Formula, Space group, Case, Method, Result
C2 Hf1 N1 Ti2, "I4mm, tetragonal", keeping the Ti₂VC₂N lattice, r2SCAN, "bulk resistivity × MFP, c direction 11.12 10⁻¹⁶ Ω m²"
Ni₃CuIn₂ intermetallic, "P6̄m2, hexagonal", keeping the Ni₃AgIn₂ lattice, PBEsol, "bulk resistivity × MFP, c direction 10.72 10⁻¹⁶ Ω m²"
beta-PdCu, -, "under biaxial strain of +2.4% in the (001) plane, other dimensions fixed", PBE, "bulk resistivity × MFP, c direction 10.36 10⁻¹⁶ Ω m²; total energy per atom referenced to zero strain 13.81 meV atom⁻¹; ⟨σ∥⟩ (tension positive) 6.598 GPa"
lanthanum copper silicide (LaCu₂Si₂), "I4/mmm, tetragonal", -, PBEsol, "bulk resistivity × MFP, c direction 14.36 10⁻¹⁶ Ω m²"
TaW2N3, P-62m, -, PBEsol, "bulk resistivity × MFP, c direction 7.167 10⁻¹⁶ Ω m²; Poisson's ratio νH in the Hill approximation 0.280; longitudinal sound speed in the polycrystalline material 6.428 km/s; polycrystalline shear wave velocity 3.553 km/s; Debye temperature from elastic constants 542.8 K"
rutile-type ruthenium oxide, -, -, PBEsol, "bulk resistivity × MFP, c direction 11.15 10⁻¹⁶ Ω m²"
calcium ruthenium phosphide (CaRu₂P₂), "I4/mmm, tetragonal", keeping the CaNi₂P₂ lattice, PBEsol, "bulk resistivity × MFP, c direction 10.75 10⁻¹⁶ Ω m²"
Pt₂Ga₃ intermetallic, "P3̄m1, trigonal", "under biaxial strain of +1.5% in the (0001) plane, other dimensions fixed", r2SCAN, "bulk resistivity × MFP, c direction 23.32 10⁻¹⁶ Ω m²; total energy per atom referenced to zero strain 6.625 meV atom⁻¹; ⟨σ∥⟩ (tension positive) 4.172 GPa"
tungsten molybdenum nitride (WMoN), "I4̄m2, tetragonal", -, PBEsol, "bulk resistivity × MFP, c direction 10.35 10⁻¹⁶ Ω m²"
L11 PtCu, R-3m, -, PBE, "bulk resistivity × MFP, c direction 14.73 10⁻¹⁶ Ω m²"
indium zinc antimonide (InZnSb), "P4/nmm, tetragonal", -, r2SCAN, "bulk resistivity × MFP, c direction 31.33 10⁻¹⁶ Ω m²"
SrZn₅ intermetallic, "P6/mmm, hexagonal", keeping the SrAg₅ lattice, r2SCAN, "bulk resistivity × MFP, c direction 11.88 10⁻¹⁶ Ω m²"
beryllium, "P6₃/mmc, hexagonal", +2.4% uniaxial strain parallel to [0001], PBEsol, "bulk resistivity × MFP, c direction 29.45 10⁻¹⁶ Ω m²; uniaxial stress σ (positive in tension) 8.864 GPa"
Cu3Au-type PdCu₃, -, +1.6% biaxial strain parallel to (001), PBEsol, "bulk resistivity × MFP, c direction 8.001 10⁻¹⁶ Ω m²; total energy per atom referenced to zero strain 2.917 meV atom⁻¹; ⟨σ∥⟩ (tension positive) 2.170 GPa"
vanadium molybdenum nitride (VMoN), "I4₁md, tetragonal", -, PBEsol, "bulk resistivity × MFP, c direction 12.79 10⁻¹⁶ Ω m²"
CaAl2Ga2, P-3m1, -, r2SCAN, "bulk resistivity × MFP, c direction 27.65 10⁻¹⁶ Ω m²"
hcp titanium, -, -, r2SCAN, "bulk resistivity × MFP, c direction 10.49 10⁻¹⁶ Ω m²"
hexagonal close-packed magnesium metal, -, -, r2SCAN, "bulk resistivity × MFP, c direction 9.710 10⁻¹⁶ Ω m²"
Au₅Sn intermetallic, "R32, rhombohedral", +2.4% uniaxial strain parallel to [0001], r2SCAN, "bulk resistivity × MFP, c direction 21.10 10⁻¹⁶ Ω m²"
B2 ZrRu, "Pm3̄m, cubic", -1.5% biaxial strain parallel to (001), PBEsol, "bulk resistivity × MFP, c direction 16.35 10⁻¹⁶ Ω m²; total energy per atom referenced to zero strain 8.512 meV atom⁻¹; ⟨σ∥⟩ (tension positive) -5.667 GPa"
hcp lutecium, -, at 4 GPa, r2SCAN, "bulk resistivity × MFP, c direction 5.704 10⁻¹⁶ Ω m²"
hcp hafnium metal, "P6₃/mmc, hexagonal", -, PBEsol, "bulk resistivity × MFP, c direction 11.39 10⁻¹⁶ Ω m²"
tantalum vanadium nitride (Ta₂VN₃), "P6̄, hexagonal", -, r2SCAN, "bulk resistivity × MFP, c direction 35.83 10⁻¹⁶ Ω m²; Poisson's ratio νH in the Hill approximation 0.248; longitudinal sound speed in the polycrystalline material 6.759 km/s; polycrystalline shear wave velocity 3.910 km/s; Debye temperature from elastic constants 587.1 K"
sodium tin silicide (NaSnSi), "P4/nmm, tetragonal", keeping the NaAlSi lattice, r2SCAN, "bulk resistivity × MFP, c direction 21.17 10⁻¹⁶ Ω m²"
TiRu3Al2, P-3m1, -, r2SCAN, "bulk resistivity × MFP, c direction 12.21 10⁻¹⁶ Ω m²"
PtAg intermetallic, "P4/mmm, tetragonal", keeping the PtZn lattice, r2SCAN, "bulk resistivity × MFP, c direction 9.634 10⁻¹⁶ Ω m²"
Mo2NbCN2, I4mm, -, r2SCAN, "bulk resistivity × MFP, c direction 49.96 10⁻¹⁶ Ω m²"
alpha-Ta2C, P-3m1, -2.4% biaxial strain in the (0001) plane, PBEsol, "bulk resistivity × MFP, c direction 22.07 10⁻¹⁶ Ω m²; total energy per atom referenced to zero strain 30.06 meV atom⁻¹; ⟨σ∥⟩ (tension positive) -15.24 GPa"
CaNi2P2, I4/mmm, on the lattice of YNi2P2, PBEsol, "bulk resistivity × MFP, c direction 9.482 10⁻¹⁶ Ω m²"
CdCuP, P63/mmc, -, r2SCAN, "bulk resistivity × MFP, c direction 20.79 10⁻¹⁶ Ω m²"
As1 Nb1 Si1, "P4/nmm, tetragonal", -1.2% biaxial strain parallel to (001), PBEsol, "bulk resistivity × MFP, c direction 67.57 10⁻¹⁶ Ω m²; total energy per atom referenced to zero strain 5.360 meV atom⁻¹; ⟨σ∥⟩ (tension positive) -4.604 GPa"
lithium cadmium phosphide (LiCd₂P₂), "I4/mmm, tetragonal", -, r2SCAN, "bulk resistivity × MFP, c direction 7.341 10⁻¹⁶ Ω m²"